Simulation summary

compound & space group & case & functional & remark & magnetic moment [Bohr magnetons per atom] \\
\hline
CrVW$_3$N$_5$ & No. 160 & - & PBEsol & not the ground state & 0.3 \\
Cr3Rh13 & Amm2 & at 16 GPa & r2SCAN & - & 0.3 \\
MnAu8Cu2 & C2/m & +1.5% biaxial strain in the (100) plane, other dimensions held & r2SCAN & - & 0.4 \\
FeCoPtNi5 & Pmm2 & - & WC & - & 1.0 \\